1. Ca2 Ga4 Ir1 Pd3 in P-4m2, tetragonal: r2SCAN meta-GGA quadrupole coupling size (Ir) 285 MHz, highest NQR line (Ir) 142 MHz
2. Ir2 Ru1 Y5 in Pbam, orthorhombic: r2SCAN meta-GGA quadrupole coupling size (Ir) 140 MHz, highest NQR line (Ir) 70.8 MHz
3. Au1 Np1 Sr1 Te3 in Cmcm, orthorhombic: r2SCAN+rVV10 quadrupole coupling size (Au) 90.8 MHz, highest NQR line (Au) 51.6 MHz
4. Br8 Hg2 In1 K1 in P-1, triclinic: r2SCAN+rVV10 quadrupole coupling size (Hg) 315 MHz, highest NQR line (Hg) 167 MHz
5. Au2 Sr2 Zn1 in Immm, orthorhombic: r2SCAN meta-GGA quadrupole coupling size (Au) 296 MHz, highest NQR line (Au) 148 MHz
6. Cu1 F7 Ir1 Na2 in Imma, orthorhombic: r2SCAN meta-GGA quadrupole coupling size (Ir) 138 MHz, highest NQR line (Ir) 71.7 MHz
7. Au2 Cu1 F12 in C2/c, monoclinic: r2SCAN+U quadrupole coupling size (Au) 133 MHz, highest NQR line (Au) 68.5 MHz
8. Cu1 Ir1 Sc2 in P4/mmm, tetragonal: r2SCAN meta-GGA quadrupole coupling size (Ir) 123 MHz, highest NQR line (Ir) 61.3 MHz
9. Ca1 Ir4 P3 in P4/mmm, tetragonal: r2SCAN meta-GGA quadrupole coupling size (Ir) 92.1 MHz, highest NQR line (Ir) 51.2 MHz
10. Al1 Au1 Mg2 in P6_3/mmc, hexagonal: r2SCAN meta-GGA quadrupole coupling size (Au) 112 MHz, highest NQR line (Au) 56.2 MHz
11. Au1 Pt3 Sr2 Zn4 in P-4m2, tetragonal: r2SCAN meta-GGA quadrupole coupling size (Au) 328 MHz, highest NQR line (Au) 164 MHz
12. Au1 Eu1 Sb1 in P6_3/mmc, hexagonal: r2SCAN+rVV10 quadrupole coupling size (Au) 456 MHz, highest NQR line (Au) 228 MHz
13. Au1 Ca1 La1 Pd1 in Amm2, orthorhombic: r2SCAN meta-GGA quadrupole coupling size (La) 5.60 MHz, highest NQR line (La) 1.20 MHz
14. La3Au3Bi4 in I-43d: r2SCAN+rVV10 quadrupole coupling size (Au) 37.9 MHz, highest NQR line (Au) 19.0 MHz
15. Ca2 Ir2 Sn3 in C2/m, monoclinic: r2SCAN meta-GGA quadrupole coupling size (Ir) 145 MHz, highest NQR line (Ir) 72.7 MHz
16. Ir1 La1 Si1 in P2_1/c, monoclinic: r2SCAN meta-GGA quadrupole coupling size (Ir) 963 MHz, highest NQR line (Ir) 489 MHz
17. Cl6 Ga2 Hg1 Li2 in P-1, triclinic: r2SCAN+rVV10 quadrupole coupling size (Hg) 84.6 MHz, highest NQR line (Hg) 43.7 MHz
18. MgAuZn in P63/mmc: r2SCAN meta-GGA quadrupole coupling size (Au) 264 MHz, highest NQR line (Au) 132 MHz
19. Co2 Ir1 in P6/mmm, hexagonal: r2SCAN meta-GGA quadrupole coupling size (Ir) 144 MHz, highest NQR line (Ir) 72.1 MHz
20. Au1 Cu1 F4 in I4/mcm, tetragonal: r2SCAN meta-GGA quadrupole coupling size (Au) 220 MHz, highest NQR line (Au) 114 MHz
21. K2Nd2IrO7 in R-3c: r2SCAN meta-GGA quadrupole coupling size (Ir) 123 MHz, highest NQR line (Ir) 61.3 MHz
22. Au1 Ca4 Pd3 in P4/mmm, tetragonal: r2SCAN meta-GGA quadrupole coupling size (Au) 3.07 MHz, highest NQR line (Au) 1.53 MHz
23. PdAu2Ga4 in C2/m: r2SCAN meta-GGA quadrupole coupling size (Au) 259 MHz, highest NQR line (Au) 148 MHz
24. Au1 Ni1 Sn6 in R-3, rhombohedral: r2SCAN meta-GGA quadrupole coupling size (Au) 62.4 MHz, highest NQR line (Au) 31.2 MHz